Calculated properties

1. amorphous SiO2 with 4.1 OH per nm², chlorotrimethylsilane adsorbed, 1.45 nm² cell, gas at 10 Pa: transition-state theory on r2SCAN+rVV10 (remark: not checked against measurements; one patch of a glass that a learned potential made; the slab has a lower form) log₁₀ of the equilibrium fractional surface coverage of the undissociated molecule at 250 °C, reactions excluded -4.9
2. disordered RuO$_{2}$ layer on Ru(0001), with 3.8 OH per nm² (a model of ruthenium's native oxide), tricarbonyl(trimethylenemethane)ruthenium adsorbed on a full inhibitor layer of acetic acid (bound by AcOH + OH* → C2H3O2* + H2O; 3.8 per nm²), 1.57 nm² cell, gas at 10 Pa: transition-state theory on r2SCAN+rVV10 (remark: not checked against measurements; one patch of a glass that a learned potential made; with estimated vibrations) log₁₀ of the equilibrium fractional surface coverage of the undissociated molecule at 250 °C, reactions excluded -6.1
3. bare TiN(100) surface, bis(tert-butylimido)bis(dimethylamido)molybdenum adsorbed, 1.78 nm² cell, gas at 10 Pa: transition-state theory on optB88-vdW//r2SCAN+rVV10 (remark: not checked against measurements) log₁₀ of the equilibrium fractional surface coverage of the undissociated molecule at 250 °C, reactions excluded 0.0
4. noncrystalline Si$_{3}$N$_{4}$ having NH$_{2}$ at 4.3 per nm² and NH at 4.3 per nm², plus the surface species produced by Mo(cht)(CO)$_{3}$ → Mo(cht)(CO)$_{2}$* + CO, H2 adsorbed, 1.16 nm² cell, gas at 10 Pa: transition-state theory on r2SCAN+rVV10 (remark: not checked against measurements; one patch of a glass that a learned potential made; the slab has a lower form) log₁₀ of the equilibrium fractional surface coverage of the undissociated molecule at 250 °C, reactions excluded -8.0
5. a-HfO$_{2}$ with an OH site density of 6.7 sites/nm², H2O adsorbed on a full inhibitor layer of hexamethyldisilazane (bound by SiMe3(NHSiMe3) + H* → SiC3H9* + SiC3H11N; 2.5 per nm²), 1.19 nm² cell, gas at 10 Pa: transition-state theory on ωB97M-V//r2SCAN+rVV10 (remark: r2SCAN+rVV10 missed its lab check on layers' densities and losses; one patch of a glass that a learned potential made) log₁₀ of the equilibrium fractional surface coverage of the undissociated molecule at 250 °C, reactions excluded -3.0
6. a-Al$_{2}$O$_{3}$ with an OH site density of 7.2 sites/nm², MoCl5 adsorbed on a full inhibitor layer of dichlorodimethylsilane (bound by SiMe2Cl2 + H* → SiC2H6Cl* + HCl; 3.6 per nm²), 1.11 nm² cell, gas at 10 Pa: transition-state theory on HSE06-D3(BJ)//r2SCAN+rVV10 (remark: not checked against measurements; one patch of a glass that a learned potential made; the slab has a lower form; with estimated vibrations) log₁₀ of the equilibrium fractional surface coverage of the undissociated molecule at 400 °C, reactions excluded -8.8
7. bare Cu(111) slab, trichloro(cyclopentadienyl)hafnium adsorbed, 0.88 nm² cell, gas at 10 Pa: transition-state theory on optB88-vdW//r2SCAN+rVV10 (remark: not checked against measurements) log₁₀ of the equilibrium fractional surface coverage of the undissociated molecule at 250 °C, reactions excluded -7.6
8. amorphous TiO2 with 4.1 OH per nm², bis(ethylcyclopentadienyl)ruthenium adsorbed on a full inhibitor layer of 3-hexyne (bound by hexyne + H* → C6H11*; 2.7 per nm²), 1.46 nm² cell, gas at 10 Pa: transition-state theory on optB88-vdW//r2SCAN+rVV10 (remark: not checked against measurements; one patch of a glass that a learned potential made; with estimated vibrations) log₁₀ of the equilibrium fractional surface coverage of the undissociated molecule at 250 °C, reactions excluded -6.4
9. amorphous Ta$_{2}$O$_{5}$ surface with 4.7 OH groups per nm² after bis(ethylcyclopentadienyl)ruthenium reacts with O-H* to form O-Ru(EtCp)* and release ethylcyclopentadiene, H2 adsorbed, 1.27 nm² cell, gas at 10 Pa: transition-state theory on rev-vdW-DF2//r2SCAN+rVV10 (remark: not checked against measurements; one patch of a glass that a learned potential made; the adsorbed molecule has a nearly broken bond; the slab has a lower form) log₁₀ of the equilibrium fractional surface coverage of the undissociated molecule at 250 °C, reactions excluded -7.6
10. hydroxylated monoclinic ZrO2(-111), with 4.5 bridging OH per nm², MoOCl4 adsorbed, 1.33 nm² cell, gas at 10 Pa: transition-state theory on HSE06-D3(BJ)//r2SCAN+rVV10 (remark: not checked against measurements; includes a rearrangement of the surface) log₁₀ of the equilibrium fractional surface coverage of the undissociated molecule at 250 °C, reactions excluded 0.0
11. H-terminated Si(100)-(2×1), one H per surface dimer atom, SiH4 adsorbed, 1.18 nm² cell, gas at 10 Pa: transition-state theory on r2SCAN+rVV10 (remark: not checked against measurements) log₁₀ of the equilibrium fractional surface coverage of the undissociated molecule at 250 °C, reactions excluded -8.5
12. bare W(110), (cyclopentadienyl)tris(dimethylamido)hafnium adsorbed on a full inhibitor layer of butyl(dimethylamino)dimethylsilane (bound by SiMe2(nBu)(NMe2) → SiC8H20N* + ½ H2; 2.0 per nm²), 1.48 nm² cell, gas at 10 Pa: transition-state theory on rev-vdW-DF2//r2SCAN+rVV10 (remark: not checked against measurements; with estimated vibrations) log₁₀ of the equilibrium fractional surface coverage of the undissociated molecule at 250 °C, reactions excluded -8.1
13. a-MoO$_{3}$ with 4.1 OH/nm² (Mo native oxide model), (benzene)(1,3-cyclohexadiene)ruthenium adsorbed, 1.46 nm² cell, gas at 10 Pa: transition-state theory on r2SCAN+rVV10 (remark: not checked against measurements; one patch of a glass that a learned potential made) log₁₀ of the equilibrium fractional surface coverage of the undissociated molecule at 250 °C, reactions excluded 0.0
14. bare Mo(110), TaCl5 adsorbed on a full inhibitor layer of (dimethylamino)trimethylsilane (bound by SiMe3(NMe2) → SiC5H14N* + ½ H2; 2.0 per nm²), less one molecule per cell,, 1.54 nm² cell, gas at 10 Pa: transition-state theory on rev-vdW-DF2//r2SCAN+rVV10 (remark: not checked against measurements; with estimated vibrations) log₁₀ of the equilibrium fractional surface coverage of the undissociated molecule at 400 °C, reactions excluded 0.0
15. amorphous WO$_{3}$ slab with a surface OH density of 4.1 per nm², modeling the native oxide on tungsten, MoO2Cl2 adsorbed on a full inhibitor layer of (dimethylamino)trimethylsilane (bound by SiMe3(NMe2) + H* → SiC3H9* + C2H7N; 2.7 per nm²), less one molecule per cell,, 1.46 nm² cell, gas at 10 Pa: transition-state theory on HSE06-D3(BJ)//r2SCAN+rVV10 (remark: not checked against measurements; one patch of a glass that a learned potential made; with estimated vibrations) log₁₀ of the equilibrium fractional surface coverage of the undissociated molecule at 400 °C, reactions excluded -7.4
16. AlN(0001) with 0.75 ML NH$_{2}$ + 0.25 ML NH$_{3}$ on the surface Al atoms, MoO2Cl2 adsorbed, 1.00 nm² cell, gas at 10 Pa: transition-state theory on rev-vdW-DF2//r2SCAN+rVV10 (remark: not checked against measurements; includes a surface proton's move; the polar slab has an unscreened field) log₁₀ of the equilibrium fractional surface coverage of the undissociated molecule at 250 °C, reactions excluded -9.7